Simulation summary

Calculations on Cu_{Ga} in GaAl3P4 (P-43m) (an ordered alloy, with the pure elements as reservoirs) with hybrid DFT (HSE06) (remark: not checked against measurements) yield an E_form (E_F at midgap) of 2.31 eV, an energetically most favorable charge state, Fermi level halfway between VBM and CBM of -1 e, a defect formation energy of the +1 charge state for E_F at the valence band edge of 2.81 eV, a defect formation energy of the 0 charge state for E_F at the valence band edge of 2.83 eV, a defect formation energy of the -1 charge state for E_F at the valence band edge of 3.46 eV and a defect formation energy of the -2 charge state for E_F at the valence band edge of 4.67 eV.

Calculations on the recoil ejection of Al from the surface of OH,H-passivated AlN(10-10) (1 OH per outermost Al, 1 H per outermost N) (kick along the outward normal to the Al atom, which has 4 Al-N bonds to the surface and lies 3.09 Å below the highest atom, 0.93 nm² cell at 0 K) with DFT (r2SCAN) (remark: not checked against measurements) yield an E_removal (neutral Al to infinite separation, unrelaxed) of 13.92 eV.